Compound & Symmetry & Case & Method & Remark & Result \\
\hline
H/Ge(111) at a coverage of one H on every top-layer Ge atom & - & etch step (*Ge)GeCl3 + H2O(g) → *GeH + GeCl3(OH)(g) (H2O breaking the last Ge-Ge back bond), cell area 1.25 nm² & rev-vdW-DF2//r2SCAN+rVV10 & not checked against measurements & adsorption energy ΔE$_{ads}$ of the unreacted species (more negative = more strongly bound) -0.24 eV; overall reaction energy (isolated reactants to isolated products) 0.84 eV; adsorbed product complex energy with respect to the isolated reactants 0.51 eV; energy required to desorb the volatile reaction product 0.33 eV \\
alpha-quartz SiO$_{2}$ & - & defect pair of a sulfur-on-oxygen substitution and a copper interstitial defect, charge 0, spin 1/2, about C1 symmetry, nucleus: Cu with 2 O at 2.15 to 2.22 Å, 1 S at 2.22 Å and 1 Si at 2.26 Å, part of the defect and with the most spin & r2SCAN on HSE06 geometries & not checked against measurements; this charge is never the stable one & nuclear quadrupole coupling constant e²qQ/h of ⁶³Cu -20.8 MHz \\
migration of the F atom deeper into ZrSi$_{2}$ at its Si-terminated (021) surface & - & axes c < a < b, the most weakly bound atom of an adsorbed layer of 9.8 F atoms/nm² (6 per cell), with the others left on the surface, from its most stable site up to 2.58 Å deep to that 2.58 to 5.16 Å deep & rev-vdW-DF2 & not checked against measurements; metastable, as a structure with a displaced host atom lies lower; the saddle leads to a state with another adatom moved & overall ΔE‡ (no ZPE correction) 0.69 eV; change in the energy barrier on including zero-point energy -0.02 eV; pre-exponential factor at 300 °C 6.7e+12 s⁻¹ \\
a free-standing (-111) film of 6 cation layers cut from monoclinic (P21/c) ZrO2 & - & bare, doped with 1 Al for Zr and 1 F for O per 44 Å² cell, dopants in the outermost cation layer & PBEsol on r2SCAN+rVV10 geometries & not checked against measurements & solution energy per aluminium atom from corundum and HF, releasing monoclinic ZrO$_{2}$ and H$_{2}$O -0.447 eV per Al; vacuum-level step change ΔΔE_vac (doped minus undoped, dopant side minus opposite side) 0.01 eV \\
4-atom tin cluster on the (111) surface of rhodium & - & lowest-energy flat-lying configuration & DFT (PBEsol) & - & minimum intra-cluster Sn-Sn bond length 3.12 Å; shortest bond length to surface Rh 2.59 Å; Bader net charge on the supported cluster (positive = electron-deficient) 1.72 e; net Hirshfeld spin moment of the cluster 0.0 Bohr magnetons; cluster–support adhesion energy, E$_{adh}$ (gas-phase cluster fixed in the adsorbed geometry as reference, positive for binding) 12.74 eV \\
amorphous In-Ga-Zn oxide (In:Ga:Zn = 5:1:3) & - & O atom (neighbours Ga at 1.92 Å (which has 4 O), Zn at 2.04 Å (4 O), Zn at 2.16 Å (5 O), In at 2.25 Å (5 O); 2.76 Å from the defect) at an O vacancy holding one H (charge +1; as H on metal; the missing O was bonded to 2 In and 2 Zn; nearest metals Zn at 1.8 Å, In at 2.2 Å, In at 2.2 Å, Zn at 2.9 Å and Zn at 3.5 Å) & r2SCAN meta-GGA & not checked against measurements; a learned potential made the glass; without the cell's charged background, about 0.2 eV higher per unit of positive charge; with the core hole its sign may differ & O 1s binding energy shift in the initial-state approximation, relative to the O mean in the pristine film 0.59 eV; initial-state O 1s core-level binding energy shift relative to the same atom in the defect-free structure 0.32 eV \\
O vacancy with added SH near the a-HfO$_{2}$/a-In$_{2}$O$_{3}$ interface & - & at a depth of 0.6 Å in amorphous In$_{2}$O$_{3}$ from interface 1 & HISS & one site in one model; a metastable level in HSE06; the glass itself may hold the carrier; the passivant doesn't stay bonded at the defect; includes a wider rearrangement of the stack; its depth differs with its charge; the same calculation in HSE06 missed its lab check & thermodynamic transition level ε(+5/+4) relative to the valence band maximum of amorphous In$_{2}$O$_{3}$ 2.78 eV; thermodynamic transition level ε(+4/+3) relative to the valence band maximum of amorphous In$_{2}$O$_{3}$ 0.91 eV \\
clean mixed-dimer GaP(001)-(2×4) surface & - & reaction Al(CH3)3(g) → Al(CH3)2* + CH3* (dissociative adsorption; Al(CH3)2 goes to the P atom and CH3 to the Ga atom) at the two atoms of one dimer (bare Ga and bare P), 2.36 nm² supercell & r2SCAN+rVV10 & - & zero-point vibrational energy (ZPVE) correction to the adsorption energy of the reactant before it reacts 0.07 eV; difference in zero-point energy between the product and the separated reactants (product minus reactants) 0.05 eV \\
hydroxylated monoclinic HfO2(-111), with 2.3 terminal OH, 2.3 bridging OH and 2.3 H2O per nm² & - & N atom (in C8H24N4Ta; bonded to 2 C and Ta, and to Hf of the surface) of the adsorbed product of the step O-H* + Ta(NMe2)5 → O-Ta(NMe2)4* + HNMe2, coverage 0.76 per nm² & r2SCAN on r2SCAN+rVV10 geometries & the product may have lower forms & ground-state partial charge on N from Bader analysis -1.29 e; Bader charge on N in the core-hole state, including the charge of the hole -1.20 e; adsorbate's uptake of Bader electrons in response to core ionisation (overstates the charge transfer) 0.22 \\
hydroxylated bixbyite In$_{2}$O$_{3}$(111) with 3.4 OH per nm² in bridging sites & - & etch step *In + *OH + HF(g) + NH3(g) → *In-F + H2O(g) + NH3(g) (HF turning OH into H2O, with NH3 as the proton's relay), cell area 1.78 nm² & r2SCAN+rVV10 & the saddle covers only a later part of the step & zero-point energy term ΔZPE in the reaction barrier from the adsorbed state -0.04 eV; zero-point energy correction to the TS energy with respect to the isolated reactants 0.14 eV \\
O₂Si≡Si• centre near the SiO$_{2}$/Si(111) interface & - & 1.4 Å into the amorphous SiO2 from interface 1, total charge 0, reaction: Si• + HCl → Si-Cl + H & RPBE & one path at one site in one model; the released atom ends up bonded, not free; more than one step, with one saddle converged; not checked against measurements & energy of the transition state with respect to the neutral dangling bond plus free HCl 1.18 eV \\
clean β-Ga$_{2}$O$_{3}$(010) surface & - & band of the antisymmetric N-C stretch of CH3 bonded to N (mixed with the skeletal bend at Ga bonded to N and three O; one mode per cell) at the reacting site after the step SiMe3(NMe2) → SiMe3* + NMe2*, 1.4 nm² surface cell & DFT (PBEsol) & such values missed their lab check in r2SCAN+rVV10; the product may have lower forms & harmonic frequency 1024 1/cm \\
cubic Mo & Im-3m & defect pair of silicon and off-center fluorine, each replacing one molybdenum atom,, supercell with 108 lattice sites & RPBE on rescaled r2SCAN geometries & the same calculation in r2SCAN missed its lab check on indium's pairs in Cu and Ag; may include binding to the vacancy beside F & E$_{b}$ of the most stable configuration found (E$_{b}$ > 0 for attraction) 0.310 eV \\
Ru(0001) slab with an ordered (2×2) overlayer of O adatoms in threefold hcp positions (¼ monolayer) & - & C atom (bonded to 2 H, C and Zn; C-C 1.53 Å, C-Zn 1.97 Å) of intact adsorbed ZnEt2, adsorption density 0.57 nm⁻² & r2SCAN on r2SCAN+rVV10 geometries & at best metastable, as a reacted form is lower & ground-state partial charge on C from Bader analysis -0.33 e; Bader charge on C in the core-hole state, including the charge of the hole -1.15 e; adsorbate's uptake of Bader electrons in response to core ionisation (overstates the charge transfer) 0.43 \\
clean GaN(10-10) slab & - & surface Ga atom (bonded to 3 N, and to Cl of the adsorbate; 0.1 Å below the adsorbate-free surface's top heavy atom; Ga-N 1.88 to 1.97 Å, Ga-adsorbate Cl 2.52 Å) beside intact adsorbed Si2Cl6, adsorption density 1.01 nm⁻² & r2SCAN ΔSCF on r2SCAN+rVV10 geometries & its lab check passed, but had no case like this; partly dissociated, with a bond stretched by over 18%; its calibration, in a metal, may not carry over; at best metastable, as a reacted form is lower & Ga 2p3/2 BE (vs. E$_{vac}$ of the adsorbate-free surface, one-point calibration to experiment) 1122.98 eV \\
amorphous ternary oxide containing indium and gallium in a mole ratio of 1 to 1 & - & O atom (bonded to 3 Ga; 2.24 Å from the defect) at interstitial H (charge -1; as a hydroxyl; nearest metals Ga at 2.3 Å, Ga at 2.6 Å, In at 2.6 Å, In at 2.9 Å and Ga at 3.1 Å) & r2SCAN meta-GGA & not checked against measurements; a learned potential made the glass; metals trap two of the electrons, and in HSE06 such forms are almost never as stable as charge +1; includes a lasting rearrangement of the glass; without the cell's charged background, about 0.2 eV higher per unit of positive charge; with the core hole its sign may differ & O 1s binding energy shift in the initial-state approximation, relative to the O mean in the pristine film 1.30 eV; initial-state O 1s core-level binding energy shift relative to the same atom in the defect-free structure 0.22 eV \\
amorphous ternary oxide containing indium and zinc in a mole ratio of 2 to 1 & - & O atom (neighbours In at 2.07 Å (which has 5 O), In at 2.10 Å (5 O), In at 2.13 Å (5 O); 2.63 Å from the defect) at an O vacancy (charge 0; the missing O was bonded to 3 In and 1 Zn; nearest metals In at 1.6 Å, In at 2.1 Å, In at 2.4 Å, Zn at 2.7 Å and In at 3.7 Å), broadened by 1 eV, energy scale aligned to the experimental peak of ZnO & r2SCAN with a full core hole & such values missed their lab check; a learned potential made the glass; it may ionize in a larger cell & O K-edge XANES onset energy at σ = 0.25 Mb 531.28 eV; centre of gravity of the oxygen K-edge X-ray absorption spectrum over 528–548 eV 538.27 eV; energy position of peak 1 of 3 in the O K-edge X-ray absorption near-edge structure 532.8 eV; energy of the 2nd of 3 peaks in the O K-edge XANES 536.9 eV; position of the 3rd of 3 oxygen K-edge X-ray absorption peaks 547.0 eV \\
unpassivated AlN(10-10) surface & - & etch step *Al + *NH2 + HF(g) → *Al-F + NH3(g) (HF turning NH2 into NH3; once the site has reacted with 2 HF), cell area 0.93 nm² & r2SCAN+rVV10 & not checked against measurements & adsorption energy ΔE$_{ads}$ of the unreacted species (more negative = more strongly bound) -1.31 eV; overall reaction energy (isolated reactants to isolated products) -0.70 eV \\
unmodified RuAl (110) surface & - & ordered monolayer of the phosphonic acid C4H11O3P (R-PO(OH)2 → RPO3* + H2, R = butyl), surface density 3.19 molecules per nm², 2 in each cell & BEEF-vdW on rev-vdW-DF2 geometries & not checked against measurements; r2SCAN+rVV10's magnetism here may be an artefact; the molecules pull a cation off the surface, and may etch it & per-molecule reaction energy ΔE$_{r}$ (from the uncoated surface and gaseous reactant, ΔE$_{r}$ < 0 favorable) -2.40 eV \\
W segregated at the Σ9 (221)[1-10] symmetric tilt grain boundary in fcc Ir & - & one solute per 0.89 nm² of boundary area & DFT (PBEsol) & only its sign in r2SCAN was checked against measurements & Rice-Wang strengthening energy per solute atom (positive = strengthening, negative = embrittling), solute in its most stable site on either fracture surface -0.19 eV \\
near-interface Si dangling bond (three N neighbours) with an extra H, Si$_{3}$N$_{4}$ on GaN(1-100) & - & at a depth of 4.5 Å in amorphous Si$_{3}$N$_{4}$ from interface 1 & TASK & one site in one model; one charge is only metastable; the glass itself may hold the carrier; a lower structure may be missing; involves a charge at which the stack's own anions bond to each other; the same calculation in HSE06 missed its lab check & (+2/+1) charge transition level above the VBM of GaN 0.05 eV; (+2/0) charge transition level above the VBM of GaN 0.28 eV \\
amorphous InGaZnO_x (In/Ga/Zn molar ratio 1/4/1) & - & O atom (bonded to 3 In; 2.38 Å from the defect) at interstitial H (charge -1; as a hydroxyl; nearest metals Ga at 2.4 Å, In at 2.7 Å, Ga at 3.0 Å, Ga at 3.3 Å and Ga at 3.4 Å) & r2SCAN meta-GGA & not checked against measurements; a learned potential made the glass; metals trap two of the electrons, and in HSE06 such forms are almost never as stable as charge +1; includes a lasting rearrangement of the glass; without the cell's charged background, about 0.2 eV higher per unit of positive charge; with the core hole its sign may differ & O 1s binding energy shift in the initial-state approximation, relative to the O mean in the pristine film -0.32 eV; initial-state O 1s core-level binding energy shift relative to the same atom in the defect-free structure 0.46 eV \\
amorphous ternary oxide containing indium and zinc in a mole ratio of 5 to 1 & - & 12 Zn atoms, sample 6, generated by quenching, no defect introduced & r2SCAN with semicore states & such values missed their lab check; a learned potential made the glass & average magnitude of the ⁶⁷Zn quadrupole coupling constant C_Q over all Zn atoms 22.0 MHz; mean absolute ⁶⁷Zn quadrupolar coupling constant C_Q over the 10 sites coordinated by 4 O atoms 22.8 MHz \\
heavily vanadium-doped SiGe (F-43m, 1.5×10²¹ dopant atoms/cm³ on 6.25% of the germanium sites) & - & ordered alloy, periodic dopants in charge state q = 0, undoped lattice parameters from r2SCAN, w/o SOC & r2SCAN meta-GGA & not checked against measurements & depth of E$_{F}$ below the valence-band edge for rigid undoped-host bands with the same hole count 0.451 eV; rigid-band density of states at the Fermi level of the undoped host at the same hole concentration 5.5e+21 per eV per cm³ \\